Simulation summary

| Compound | System | Method | Remark | O Bader charge (ground state) [e] | Bader atomic charge q(O) in the core-hole final state, hole charge counted [e] | Increase in the adsorbate's Bader electron population with the core hole (an overestimate of the charge transfer) |
|---|---|---|---|---|---|---|
| hydroxylated monoclinic HfO2(-111), with 2.3 terminal OH and 2.3 bridging OH per nm² | O atom (in C6H14O3V; bonded to V) of the adsorbed product of the step O-H* + VO(OiPr)3 → O-VO(OiPr)2* + iPrOH, coverage 0.76 per nm² | r2SCAN on r2SCAN+rVV10 geometries | the product may have lower forms | -0.78 | -0.51 | 0.40 |